Calculated properties

compound; space group; case; theory; remark; result
ZrPd2Ga; Fm-3m; -; WC; -; "density of states within about 0.2 eV of the Fermi energy 0.675 states/eV per atom; Fermi-surface average of v_F 3.865 10⁵ m/s"
Ba3O9Ti2Zr; No. 164; -; HSE06; -; formation energy from the elements -3.29 eV atom⁻¹
BaLa2O6Sn; No. 146; same cell size and shape as SrLa2SnO6; HSE06; without LO-TO splitting; maximum zone-center phonon frequency (no LO-TO splitting) 622 cm-1
AsBr3Sr3; No. 221; -; r2SCAN; -; directionally averaged hole effective mass (harmonic mean) 0.417 m₀
Y4Ge2BrCl3; Cm; -; r2SCAN+D3(BJ); doubtful: the gap is so narrow that the bands may be inverted; directionally averaged hole effective mass (harmonic mean) 0.561 m₀
ordered W0.25Mo0.75Se2; No. 187; +1.5% axial strain along [11-20] at fixed cross-section; PET-OMAD-S+D3(BJ) (machine-learned potential); -; "strain energy 2.522 meV/atom; axial stress under uniaxial loading (tensile positive) 2.836 GPa"
AgAuInY; No. 216; -; PBEsol; without LO-TO splitting; maximum zone-center phonon frequency (no LO-TO splitting) 159 cm-1
ordered Sr0.25Ba0.75S; No. 123; -; WC; -; calculated direct gap E_g,dir 1.983 eV
NbPt2S6Se2Ta; No. 8; -; HSE06+D3(BJ); -; "density of states within about 0.4 eV of the Fermi energy 0.229 states/eV per atom; energy relative to the composition-weighted average of NbPtS3Se and TaPtS3Se in their Pm forms -0.066 meV/atom"
PdRuTi4; No. 123; under biaxial strain of -1% in the (001) plane; HISS; doubtful: the average over energy may be far from the value at the Fermi level itself, and can even change the other way; density of states within about 0.2 eV of the Fermi energy 0.526 states/eV per atom
Al2As2BP; No. 156; under biaxial strain of -1% in the (0001) plane; r2SCAN; -; "strain energy 2.225 meV/atom; mean in-plane stress (negative in compression) -1.869 GPa"
CdIn4P4S; No. 160; -; PBEsol; -; "lowest zone-centre optic mode frequency (negative when imaginary) 35.67 cm-1; directionally averaged lattice thermal conductivity κ_L at 300 K 21.49 W/m-K; κ_ph(300 K) perpendicular to the c axis 23.76 W/m-K; mean κ_lat of the monoisotopic crystal at T = 300 K 21.96 W/m-K"